DFT results

Calculations on an In atom (bonded to 5 O; 2.73 Å from the defect) at interstitial H (charge -1; as a hydroxyl; nearest metals Ga at 2.4 Å, In at 2.6 Å, In at 2.7 Å, In at 2.8 Å and In at 3.2 Å) in amorphous oxide with a metal composition of In:Ga:Zn = 4:1:1 with r2SCAN (remark: such values missed their lab check, which had only other elements; a learned potential made the glass; metals trap two of the electrons, and in HSE06 such forms are almost never as stable as charge +1; includes a lasting rearrangement of the glass) yield a C_Q (e²qQ/h) of ¹¹⁵In of 267 MHz and an asymmetry parameter η of the electric field gradient tensor of 0.68.
With ωB97X-D3(BJ), we obtain for gaseous TiMe2⁻ (doublet, anion of: dimethyltitanium) a Ti–C distance (center to ligand) of 2.156 Å and an angle C-Ti-C of 128 deg.
With r²SCAN on HSE06 geometries, we obtain for a N_i center in HfZrO4 (hafnium zirconate) [Pc, #7] (polar orthorhombic phase, Hf and Zr in alternate (001) planes, charge -2, spin 1/2, about C1 symmetry, nucleus: O with 1 N at 2.05 Å, 3 Zr at 2.12 to 2.75 Å and 1 Hf at 2.14 Å, part of the defect, 2.05 Å from the atom with the most spin) (remark: this charge is never the stable one; in a test radical the isotropic part was over 25% off the all-electron value) a Fermi contact hyperfine coupling a_iso of ¹⁷O of -94.3 MHz and a ¹⁷O dipolar hyperfine coupling T (A∥ = a_iso + 2T) of -33.7 MHz.
Calculations on gaseous IrMe2 (name: dimethyliridium) with PBE0-D3(BJ)//ωB97X-D3(BJ) (remark: not checked against measurements) yield a first vertical ionization energy of 7.88 eV, an adiabatic IP of 7.82 eV and an electron affinity at the fixed neutral geometry of 0.85 eV.
Calculations on InMe3 adsorbed on hydroxylated wurtzite ZnO(0001), with 5.6 bridging OH per nm² (coverage 0.92 per nm², reacted: split into InC2H6 (on O) and CH3 (on Zn), 1 In-C bond opened) with rev-vdW-DF2//r²SCAN+rVV10 (remark: not checked against measurements; the slab has an unscreened polarization field; other products may be lower) yield a reactive adsorption energy from the gas (negative if exothermic) of -1.96 eV.
With rev-vdW-DF2, we obtain for adsorbed RuI3 on the Ru/Si-terminated (110) surface of CsCl-type RuSi (remark: this method missed its lab check on binding energies) a harmonic free energy of adsorption at 10 Pa and 200 °C of -3.92 eV, a harmonic free energy of adsorption at 10 Pa and 300 °C of -3.60 eV and a harmonic free energy of adsorption at 10 Pa and 400 °C of -3.29 eV.
Calculations on the aqueous equilibrium [SbCl(OH)5]⁻ ⇌ [SbOCl(OH)4]²⁻ + H⁺ with DLPNO-CCSD(T)/CBS//B3LYP-D4 plus ωB97M-V/SMD solvation with no outer waters and a literature proton hydration energy (remark: the same calculation in ωB97M-V/SMD missed its lab check; the method's mean absolute error on like measurements is 4.4 log units) yield an acidity constant pK_a at 25 °C of 20.9.
With optB88-vdW//rev-vdW-DF2, we obtain for CH4 adsorbed on Al/Ni-terminated NiAl(110) (remark: the same calculation in rev-vdW-DF2 missed its lab check) an E_ad (negative = bound) of -0.15 eV.
With r²SCAN-D4//ωB97X-D3(BJ), we obtain for the gas-phase dissociative ionization e⁻ + IrO2Br2 → IrO2Br⁺ + Br + 2 e⁻ (remark: not checked against measurements) an E_th (thermochemical, 0 K) of 11.12 eV.
With DD-RSH-CAM, we obtain for Li on Si's site in zinc-blende GeSi [F-43m] a 300 K emission peak width (FWHM) for capture of a CBM electron by the 0 charge state of 0.19 eV.
Calculations on the aqueous conversion of [In(C2H7NO)(H2O)4]³⁺ (octahedral, singlet, ligand bound by 1 alcohol OH and 1 amine N, protonated at coordinated alcohol O) to [In(C2H7NO)(H2O)5]³⁺ (octahedral, singlet, ligand bound by 1 amine N, protonated at alcohol O) (balanced by liquid water; ligand, in any protonation state: ethanolamine) with r²SCAN-D4/SMD//B3LYP-D4 with no outer waters (remark: not checked against measurements) yield a standard Gibbs free energy change at 25 °C of 8.9 kJ mol⁻¹.
Calculations on the gas-phase DEA channel HfF4(py) + e⁻ → HfF4⁻ + py (py: pyridine) with B2GP-PLYP-D3(BJ)//ωB97X-D3(BJ) (remark: not checked against measurements) yield an E_th (thermochemical, 0 K) of 0.80 eV.
With scalar-relativistic CCSD(T), we obtain for an isolated system of one neutral argon atom and one neutral rhodium atom (lowest-energy state found, separate α and β spatial orbitals) (remark: unlike r2SCAN's) a difference between the numbers of majority- and minority-spin electrons at 0.35 Å of 1.
With RPBE on r²SCAN+rVV10 geometries, we obtain for one Ta atom on free-standing monolayer 1H-WS2 with two S vacancies, one in each face and as close as they can be (remark: not checked against measurements) a penetration barrier through the sheet from the landing site of 4.50 eV.
Calculations on a free-standing (111) slab of polar orthorhombic (Pca21) ZrO2 with 3 cation layers (P ∥ c, 4 × (O → 2 F) per face, 46 Å² cell) with r²SCAN+rVV10 (remark: not checked against measurements; it may have no barrier to the lower form; only metastable) yield an average bond length in cation layer 1 from the positive polar surface of 2.104 Å, an average bond length in cation layer 2 from the positive polar surface of 2.138 Å and an average bond length in cation layer 3 from the positive polar surface of 2.103 Å.
Calculations on the gas-phase dissociative electron attachment e⁻ + EtC≡CEt → CH3CH2CCCH2⁻ + CH3 (parent molecule: 3-hexyne) with r²SCAN-D4//ωB97X-D3(BJ) (remark: not checked against measurements) yield an E_th (thermochemical, 0 K) of 2.19 eV.
With LAK with a full core hole on r²SCAN geometries, we obtain for an O atom (neighbours Ga at 1.85 Å (which has 4 O), Ga at 1.88 Å (4 O), Ga at 1.92 Å (4 O); 2.38 Å from the defect) at an O vacancy (charge +2; the missing O was bonded to 3 Ga; nearest metals Ga at 2.4 Å, Ga at 2.4 Å, Ga at 3.0 Å, Ga at 3.2 Å and Ga at 3.5 Å) in amorphous Ga2O3 (a-Ga2O3) (1 eV broadening applied, energy calibrant: measured ZnO peak) (remark: not checked against measurements; a learned potential made the glass; includes a lasting rearrangement of the glass) an O K-edge absorption cross section at the 1st of 3 peaks of 1.33 Mb, an oxygen K-edge photoabsorption cross section at peak 2 of 3 of 0.85 Mb and an O K-edge NEXAFS cross section at the 3rd of 3 maxima of 0.39 Mb.
With PBEsol on rescaled r²SCAN geometries, we obtain for an extra O atom in amorphous Ta4N5 (in one cell, at the highest saddle of the easiest endless path, with nearby atoms Ta 1.96, Ta 1.96, Ta 2.07 Å away, without zero-point energy) (remark: not checked against measurements; for H in metallic glasses such barriers are mostly above the measured ones; a learned potential made the glass) an energy barrier to permeation per permeating atom measured from gas-phase O2 (S = 1) of -0.88 eV and a diffusivity activation energy (E_a) of 3.05 eV.
Calculations on the reaction Al(CH3)2Cl* + CuCl* → Al(CH3)2Cl2* + Cu* on Al-terminated θ-CuAl2(001) with harmonic transition-state theory on RPBE//rev-vdW-DF2 (remark: the surface itself rearranges; further bonds break past the saddle) yield a log10 of the reverse rate coefficient in s⁻¹ per surface site at 300 °C, for unit coverages of the reacting species of 7.8.
With DD-r²SCAN, we obtain for a Li_In center in zinc blende indium monophosphide [F-43m, #216] (net spin moment: 0 μB for charge 0, 1 μB for charge -1) (remark: one charge would lose its carrier to a band; from an extrapolated curve; such values missed their lab check) a reorganization energy in charge state 0, from the optimized geometry of charge state -1 of 1.10 eV and a reorganization energy in charge state -1, from the optimized geometry of charge state 0 of 2.14 eV.
With r²SCAN+rVV10, we obtain for an adsorbed Ru monomer on Cu(110) stretched biaxially by 3% (remark: not checked against measurements; the adatom is metastable, as it's lower once it enters or rearranges the surface) a lowest hopping diffusion barrier of 0.440 eV, a hopping diffusion barrier along the second easiest direction of 1.773 eV and an adatom–surface atom exchange barrier, E_ex of 0.431 eV.
With r²SCAN on HSE06 geometries, we obtain for the H_i-H_i complex in periclase (magnesium monoxide) (charge +1, spin 1/2, about D2h symmetry, nucleus: Mg with 6 O at 2.03 to 2.14 Å, 2.03 Å from the atom with the most spin, mean of 4 alike) (remark: this charge is never the stable one) an e²qQ/h for ²⁵Mg of -3.71 MHz and a N↑ − N↓ in the atom's Voronoi cell of 0.005 electrons.
With r²SCAN+rVV10, we obtain for gallium-doped Hf0.5Zr0.5O2, monoclinic P21/c polymorph, 12.5% cation-site substitution, 3.12% of O sites vacant as compensation (coherent with the (001) plane of the polar phase at -2% biaxial strain, in its own most stable orientation, one SQS supercell (Hf14Zr14Ga4O62)) a density of 7.828 g cm⁻³ and an effective polar phonon frequency ω_eff of 356 1/cm.
With r2SCAN, we obtain for the (310) surface plane of Al (aluminium) [Fm-3m, #225] (15.8 Å slab cut with a step profile, in-plane cell lengths 6.31 and 7.98 Å, Al lying 1.05 Å inward of the outermost atom) a net Bader charge of 0.09 e and a minimum Al-Al distance of 2.738 Å.
Calculations on Si–O scission by HF(aq) in [Si(OH)3-OB(OH)3]⁻ (borosilicate glass model) (3 extra explicit H2O, [etchant] = 1 M, associative pathway) with LC-ωPBE-D3(BJ)/SMD//B3LYP-D4 (remark: this method missed its lab check) yield a Gibbs free energy barrier at 25 °C (largest rise from the reactants or any preceding minimum) of 61.0 kJ mol⁻¹ and a common logarithm of the transition-state theory (TST) rate per bond per second in 1 molar etchant at 25 °C of 2.1.
With r2SCAN, we obtain for an O atom (bonded to 2 In, 1 Ga and 1 Zn; to 1 In, 1 Ga and 1 Zn without the defect; 3.69 Å from the defect) at an O vacancy (charge +2; the missing O was bonded to 1 In, 1 Ga and 2 Zn; nearest metals Zn at 2.4 Å, Zn at 2.4 Å, Ga at 2.6 Å, Zn at 3.3 Å and Ga at 3.4 Å) in amorphous oxide with a metal composition of In:Ga:Zn = 1:1:2 (remark: such values missed their lab check; a learned potential made the glass; includes a lasting rearrangement of the glass) a ¹⁷O quadrupole coupling constant (C_Q) of -2.00 MHz and an asymmetry parameter η of the electric field gradient tensor of 0.37.
Calculations on a F_P center in c-boron monophosphide (defect charge +1, spin moment 1 μ_B, off-site F configuration, scattering by free carriers excluded) with HSE06 (partly with r²SCAN force constants) + T-matrix and Boltzmann transport (remark: the same calculation in r2SCAN missed its lab check on dopants that give free carriers; leaves out scattering by the defect's spin or reorientation; rough, as it's largely extrapolated to long waves; from a small supercell, whose images affect the defect strongly) yield a lattice thermal conductivity at room temperature for a defect concentration of 1 × 10²¹ cm⁻³ of 43.3 W/(m·K).
Calculations on bulk InP (F-43m) in which Ge substitutes for 6.25% of the P (N_Ge = 1.2×10²¹ cm⁻³) (without spin-orbit coupling, r2SCAN+rVV10 cell size and shape kept as before doping, periodically spaced neutral dopants) with LAK on r²SCAN geometries (remark: not checked against measurements) yield a ΔE_V on doping (host-core aligned) of 0.304 eV, a Bloch character retained by the valence band edge of 81 %, a Ge contribution to the valence band maximum of 14 %, a conduction-band shift ΔE_c relative to the undoped crystal, aligned at the host cores of 0.131 eV, a spectral weight P_Km(k) of the conduction band edge state of 96 % and a percentage contribution of germanium to the conduction band minimum (CBM) of 2.3 %.
Calculations on the reaction AlH2Cl* → AlHCl* + H* on W(110) with RPBE//rev-vdW-DF2 (remark: this method puts whole depositions too far uphill) yield a reaction energy with each species adsorbed separately of -0.18 eV.
Calculations on a surface Ni atom (bonded to 4 Si, and to 2 C of the adsorbate; 0.3 Å above the adsorbate-free surface's top heavy atom) beside intact adsorbed thiophene on bare NiSi(010), in the setting Pnma, whose b is the shortest axis (coverage 0.89 per nm²) with r²SCAN ΔSCF on r²SCAN+rVV10 geometries (remark: its lab check passed, but had no case like this; the thin slab distorts; the surface is metastable, as it has a lower form) yield a Ni 2p3/2 CLS relative to the substrate component of -0.51 eV, an initial-state contribution to the Ni 2p3/2 core-level shift relative to the substrate peak of -0.56 eV and a final-state contribution to the Ni 2p3/2 core-level shift relative to the substrate peak of 0.05 eV.
With PBE0-D3(BJ), we obtain for gaseous P(SH)3 a dipole moment of 1.60 D, an E_HOMO of -6.78 eV, a calculated ΔE_HOMO-LUMO of 5.93 eV, a zero-point vibrational correction of 78.7 kJ mol⁻¹, a standard molar entropy S°_m(298 K) of 350 J/(mol K) and an ω of the strongest IR band (harmonic) of 492 1/cm.
Calculations on the V_Si-O_i complex in elemental silicon-I (charge +1, spin 1/2, about C2v symmetry, nucleus: Si with 4 Si at 2.36 Å, 5.74 Å from the atom with the most spin, mean of 4 alike) with DD-PBE0 on HSE06 geometries yield a N↑ − N↓ in the atom's Voronoi cell of 0.012 electrons.